Computed values

[r2SCAN] AuBiNF [P3m1, No. 156]: hole effective mass (harmonic mean over directions) = 1.433 m0